DFT results

According to LAK, neutral hydrogen in an interstitial position in orthorhombic CsNa₂P (space group Pmmn) (32-site supercell, all Δμ = 0 relative to the elemental phases) (remark: doubtful: it includes the strain energy of another functional's geometry) has a defect formation energy of 0.43 eV.
According to TASK, trigonal Ga₃As₂Sb(10-10) surface (space group P31m) (film thickness 6.2 Å) has an electron affinity (EA) of 4.03 eV.
According to EAM (force field), ZrAuCuNi3 (space group R3m) has a Voigt–Reuss–Hill shear modulus of 56.21 GPa, a VRH Young's modulus of 151.1 GPa, an ω_max(Γ) of the simulation cell of 376.6 1/cm, an energy of mixing ΔE_mix (reference states: ZrAuCu₄ and ZrAuNi₄, both in space group F-43m) of 6.679 meV atom⁻¹, a VRH Poisson's ratio of 0.344 and an aggregate compressional wave velocity VP of 4.664 km s⁻¹.
According to r²SCAN+D3(BJ), CaMgP2Se6 (space group R3) has a formation energy from the elements of -0.88 eV/atom.
According to DFT (LDA), monoclinic YAgS₂(100) surface (space group C2/m) (film thickness 13.0 Å) (remark: doubtful: it includes the strain energy of another functional's geometry) has an E_surf of 0.47 J m⁻².
According to MACE-MPA-0 (machine-learned potential), a neutral oxygen vacancy defect in cubic Sr₂ZrAlO₆ (space group Fm-3m) (30-site supercell, all Δμ = 0 relative to the elemental phases) has a defect formation energy of -0.02 eV.
At the AM05 level, orthorhombic Ti₂Cu₃Al(010) surface (space group Cmmm) (film thickness 6.3 Å) shows a workfunction of 3.36 eV.
At the hybrid DFT (HSE06) level, a neutral O interstitial in HfMoPt4Si6 (space group Pm) (24-atom cell) shows a D(E) averaged from about 0.4 eV below to about 0.4 eV above EF of 0.166 states/eV per atom.
According to hybrid DFT (HSE06), orthorhombic Hg₂Zn₃S₂Te₃(100) surface (space group Imm2) (film thickness 8.4 Å) has a calculated Eg^dir of 1.481 eV.
According to optB86b-vdW, Fe11AgGe4 (space group P-43m) has a D(E) averaged from about 0.4 eV below to about 0.4 eV above EF of 0.862 states/eV per atom, a spin polarization near EF of -25.62 % and a largest atomic spin magnetic moment of 2.526 Bohr magnetons.
At the PBEsol+D3(BJ) level, a sheet of trigonal Li₂TeCl₆ (space group P-31m) (3-layer slab) shows an electron affinity (EA) of 4.25 eV.
At the DFT (r2SCAN) level, an iron dopant on a rhodium site in cubic V₆RhCu (space group Pm-3) (substituted fraction x = 1/4) shows a unit-cell parameter a of 4.694 angstrom, a ⟨d⟩ from the doped site to its 12 NNs of 2.579 angstrom and a volume change per atom of -1.098 %.
According to hybrid DFT (HSE06), a neutral Ag-on-Ga antisite (9-fold site) in Ag6InGa8 (space group R-3) (30-atom cell, from the pure elements) (remark: doubtful: it includes the strain energy of another functional's geometry) has a defect formation energy of 0.00 eV.
At the r²SCAN+SOC level, a neutral hafnium vacancy defect in monoclinic HfNbNiSi₂ (space group C2/m) (30-site supercell, all Δμ = 0 relative to the elemental phases) (remark: doubtful: it includes the strain energy of another functional's geometry) shows a defect formation energy of 3.57 eV.
At the DFT (PBEsol) level, a neutral Ir vacancy in SrIr2In9 (space group P6/mmm) (36-atom cell) shows a D(E) averaged from about 0.4 eV below to about 0.4 eV above EF of 0.354 states/eV per atom.
According to DFT (PBEsol), a neutral Rh-on-Co antisite in ScRhCoSi2 (space group I-4m2) (25-atom cell, from the pure elements) has a defect formation energy of -0.56 eV.